Simulation summary

Calculations on a neutral interstitial Li atom in Hg3 S1 Se7 Zn5 (space group Pm) (32-atom supercell, referenced to the pure elements) with SCAN+rVV10 (remark: doubtful: it includes the strain energy of another functional's geometry) yield a formation energy of -0.5 eV.

Calculations on a sheet of Sn4PtS9Se (space group Cm) (1 layer) with r2SCAN+D3(BJ) yield a computed band gap of 1.9 eV.

Calculations on Ga1 Mg1 Zn1(1 1 0) surface (space group C2/m) (11.1 Å slab) with PBEsol yield a surface energy of 1.1 J/m2.

With PBEsol, we obtain for Cu1 Ga3 Y2 Zn4 (space group P4̄m2) a density of states within about 0.4 eV of the Fermi level of 0.356 states/eV per atom.

Calculations on As1 Sc4 Se4 (space group I4/m) with r2SCAN yield an elastic constant C33 of 163.4 GPa, an elastic constant C44 of 37.17 GPa, a Poisson's ratio (Hill average) of 0.219, a longitudinal speed of sound in a polycrystal of 5.236 km/s, a transverse speed of sound in a polycrystal of 3.141 km/s and an elastic Debye temperature of 366.7 K.

With vdW-DF-C09, we obtain for Pb at the Al position (3-fold site) in Al3 Ir1 (space group P6₃/mmc) (16.7% Pb doping) a density of states within about 0.4 eV of the Fermi level of 0.304 states/eV per atom.

Calculations on a neutral Ag vacancy (next to 11 Ag and 1 Rh) in Ag8 Rh1 (space group I4/mmm) (27-atom cell, Rh-rich growth conditions) with PBEsol yield a formation energy of 1.3 eV.

Calculations on the (0001) surface of NbMo3 (space group R-3m) (5.5 Å film) with optB88-vdW yield a density of states within about 0.2 eV of the Fermi level of 1.131 states/eV per atom.

Calculations on Bi at the Si position (site 9 of 10) in Ge1 Si10 Sn3 (space group Cm) (substitution level 1/50) with SevenNet-0 (machine-learned potential) yield a substitution energy of 1.0 eV.

Calculations on Te at the Sn position in LiNbO3-type ZnSnO₃ (space group R3c) (substitution level 1/8) with DD-r2SCANH yield a computed widest gap near the Fermi level of 2.847 eV and a computed gap between filled and empty levels of 2.847 eV. Experimentally, undoped ZnSnO3 (R3c) has a band gap of 3.4 eV.

Calculations on Ge3 S1 Se1 Sn1 Te2 (space group P1) with SG4 yield an elastic Debye temperature of 243.7 K.

Calculations on Zr2IrPtSi2 (space group Pmn21) with MACE-MPA-0 (machine-learned potential) yield a shear modulus (Hill average) of 99.38 GPa, a Young's modulus (Hill average) of 254.5 GPa, a Poisson's ratio (Hill average) of 0.281, a longitudinal speed of sound in a polycrystal of 5.559 km/s, a transverse speed of sound in a polycrystal of 3.070 km/s and an elastic Debye temperature of 400.6 K.

Calculations on Cl at the I position in Br2 I1 Zr1 (space group Amm2) (substitution level 1/8) with HSE06+D3(BJ) yield a computed widest gap near the Fermi level of 0.923 eV and a computed gap between filled and empty levels of 0.771 eV.

Calculations on Al6 Cu3 Ni2 Pt1 (space group P4mm) with r2SCAN yield a density of states within about 0.4 eV of the Fermi level of 0.245 states/eV per atom.

Calculations on a neutral Te vacancy (6-fold site) in Se1 Te2 (space group R3m) (48-atom cell, Te-rich growth conditions) with LDA (remark: doubtful: it includes the strain energy of another functional's geometry) yield a formation energy of 1.0 eV.

Calculations on Co6 Ir1 Ni2 Pt1 (space group Pm) with PBEsol yield a bulk modulus of 251 GPa.